Simulation summary

NaNO2 [Imm2], (010) surface, 5.4 Å film | r²SCAN | electron affinity: 3.78 eV
orthorhombic W$_{2}$MoReSe$_{8}$ [Pmm2, No. 25], $\mathrm{As_{Se}}$ (site 1 of 4), 1 in 16 | GFN1-xTB (tight binding) | density of states within about 0.4 eV of the Fermi level: 0.314 states/eV per atom
tetragonal Sc$_{2}$PBrCl$_{2}$ [P4/mmm, No. 123] | PET-MAD-S 1.6 (machine-learned potential) | elastic constant C44: 24.70 GPa | highest zone-centre vibration of the computed cell: 258.1 cm⁻¹ | energy of mixing from Sc2PBr3 and Sc2PCl3 in the P4/mmm structure: 27.39 meV/atom
Sc5InN6 [C2/m] | GGA-PBE | calculated smallest direct gap: 1.234 eV
(11$\bar{2}$0)-oriented trigonal GaAl$_{2}$PAs$_{2}$ surface [P3m1, No. 156], 7.9 Å film | LDA | electron affinity: 4.48 eV
TiCrO$_{2}$Cl$_{2}$, 2D sheet | GGA-PBEsol (remark: doubtful) | work function: 4.61 eV
rhombohedral PbBr$_{2}$ (plumbous bromide) [R$\bar{3}$m, No. 166], 2D sheet, 3 layers | rev-vdW-DF2 | electron affinity: 4.49 eV
TiPtSi [F-43m], neutral Pt vacancy, 24-atom cell, from the pure elements | WC (remark: doubtful: it includes the strain energy of another functional's geometry) | formation energy: 3.89 eV